{"formula": "Na2PtC2", "sg": "P-3m1, no. 164", "xc": "r²SCAN shifted to the HSE06 gap + SOC", "real part of the refractive index at 589 nm with the electric field perpendicular to c": 2.38, "refractive index at 589 nm for light polarized along c": 3.21}
{"formula": "LuAlCO", "sg": "P63mc", "xc": "r²SCAN shifted to the HSE06 gap", "real part of the refractive index at 589 nm with the electric field perpendicular to c": 2.75, "refractive index at 589 nm for light polarized along c": 2.46}